Computed values

Compound, Space group, Case, Functional, Remark, Result
SrSc3Zn2, No. 123, -, r²SCAN, doubtful, Drude plasma frequency for light polarized along c 2.882 eV
SrBiBO4, No. 12, -, GGA-PBEsol, -, formation enthalpy -2.25 eV atom⁻¹
Sc3ZrN4, Cmmm, on the lattice of Sc3TiN4, GGA-PBEsol, -, intrinsic resistivity at 300 K 8.1 μΩ-cm
bismuthinite (Bi2S3), Pnma, +1.2% shear strain between [010] and [100], HSE06+D3, without LO-TO splitting, highest-frequency Γ mode without LO–TO splitting 315 cm⁻¹